| compound | system | method | remark | result |
|---|---|---|---|---|
| N on O's site in a stack of monoclinic HfO<sub>2</sub>(010) between TiN(001) electrodes | 7.0 Å from the electrode's outer plane at interface 1, in the monoclinic HfO2, at a site bonded to 3 Hf, 9.4×10¹³ per cm² | LAK | one site in one model | charge state at the electrode Fermi level -1 e; defect-induced gain in Bader electrons of the electrode -0.55; nitrogen Bader charge -1.80 e |
| F substituting for O in a stack of amorphous SiO<sub>2</sub> sandwiched between Ru(0001) electrodes, with 1.1 nm⁻² of excess O | 10.4 Å from the electrode's outer plane at interface 1, in the amorphous SiO2, at a site bonded to 2 Si, 10.5×10¹³ per cm² | HSE06 | one site in one model; the defect moves or rebonds away from this site; another charge is nearly as low; includes a false magnetism of the electrode | charge state at the electrode Fermi level 1 e; defect-induced gain in Bader electrons of the electrode 0.57; minimum bond length at the F atom (F–Si bond) 1.71 angstrom; fluorine Bader charge -0.89 e |
| molybdenum-electrode stack, Mo(110)/a-Al<sub>2</sub>O<sub>3</sub>/Mo(110), with one oxygen vacancy | 8.9 Å from the electrode's outer plane at interface 1, in the amorphous Al2O3, at a site bonded to 3 Al, 8.9×10¹³ per cm² | LAK | one site in one model | charge state at the electrode Fermi level 0.00 e |
| an O vacancy in a stack of monoclinic HfO2(010) between W(110) electrodes with 5.6 more O per nm² | 4.6 Å from the electrode's outer plane at interface 2, in the monoclinic HfO2, at a site bonded to 3 Hf, 9.4×10¹³ per cm² | LAK | one site in one model | charge state at the electrode Fermi level 1 e; defect-induced gain in Bader electrons of the electrode 0.43 |
| an O vacancy in a stack of monoclinic HfO2(010) between Mo(110) electrodes with 5.6 more O per nm² | 6.9 Å from the electrode's outer plane at interface 2, in the monoclinic HfO2, at a site bonded to 4 Hf, 9.4×10¹³ per cm² | HSE06 | one site in one model | charge state at the electrode Fermi level 0.00 e; defect-induced gain in Bader electrons of the electrode 0.01; nearest Hf-Hf distance spanning the vacancy 3.37 angstrom |
| F on O's site in a stack of monoclinic HfO<sub>2</sub>(010) between Pt(111) electrodes | 9.7 Å from the electrode's outer plane at interface 1, in the monoclinic HfO2, at a site bonded to 3 Hf, 9.4×10¹³ per cm² | LAK | one site in one model; run without spin | charge state at the electrode Fermi level 1 e; defect-induced gain in Bader electrons of the electrode 0.41; fluorine Bader charge -0.82 e |
| an O vacancy in a stack of monoclinic ZrO2(010) between TiN(001) electrodes with 5.5 more O per nm² | 7.1 Å from the electrode's outer plane at interface 1, in the monoclinic ZrO2, at a site bonded to 4 Zr, 9.2×10¹³ per cm² | LAK | one site in one model; another charge is nearly as low | charge state at the electrode Fermi level 1 e; defect-induced gain in Bader electrons of the electrode 0.38 |
| interstitial O in a stack of monoclinic HfO2(001) between Ti3AlC(001) electrodes | 7.6 Å from the electrode's outer plane at interface 1, in the monoclinic HfO2, 7.5×10¹³ per cm² | LAK | one site in one model; the defect moves or rebonds away from this site | charge state at the electrode Fermi level -2 e; defect-induced gain in Bader electrons of the electrode -0.49; oxygen Bader charge -1.35 e |